Simulation summary

crystal  symmetry  functional  lowest direct band-to-band transition energy minus band gap in DD-r2SCANH [eV]
Sr2Bi2O5  Pnma  DD-r²SCANH with spin-orbit coupling  0.07